With r2SCAN meta-GGA, we obtain for intermetallic Hf2Pd3Hg (space group No. 99) a Hf 5d partial density of states at the Fermi level per eV per Hf atom of 0.57, a Pd 4d partial density of states at the Fermi level per eV per Pd atom of 0.10 and a Hg 5d partial density of states at the Fermi level per eV per Hg atom of 0.018.